First-principles data

Within LAK on r2SCAN geometries, an O atom (bonded to 1 Ga and 3 Zn; 2.97 Å from the defect) at an O vacancy holding one H (charge -1; as H on metal; the missing O was bonded to 2 Ga and 1 Zn; nearest metals Ga at 1.8 Å, Ga at 1.9 Å, Zn at 2.4 Å, Zn at 3.1 Å and Zn at 3.3 Å) in low-density amorphous structure of InGaZnO4 at 5.24 grams per cubic centimetre (remark: such values missed their lab check; a learned potential made the glass; metals trap two of the electrons, and in HSE06 such forms are almost never as stable as charge +1) is found to have a nuclear quadrupole coupling constant C_Q of ¹⁷O of 2.09 MHz.